Computed values

Q: What does PBEsol on HSE06 geometries give for Al on Si's site next to B on C's site in 3C-SiC in F-43m (3C polytype, charge -1, spin 1/2, about C3v symmetry, nucleus: Si with 4 C at 1.86 to 1.90 Å, 4.89 Å from the atom with the most spin, mean of 3 alike) (remark: the isotropic part lacks core polarization)?
A: The isotropic ²⁹Si hyperfine coupling a is -6.55 MHz and the axial ²⁹Si hyperfine coupling b (A∥ = a + 2b) is -1.51 MHz.

Q: What does r2SCAN on HSE06 geometries give for the Li_{i}–Au_{Si} center in diamond cubic silicon (charge -1, spin 1/2, about C1 symmetry, nucleus: Si with 4 Si at 2.33 to 2.36 Å, 5.92 Å from the atom with the most spin) (remark: the isotropic part lacks core polarization)?
A: The isotropic ²⁹Si hyperfine coupling a is -23.9 MHz and the axial ²⁹Si hyperfine coupling b (A∥ = a + 2b) is -3.68 MHz.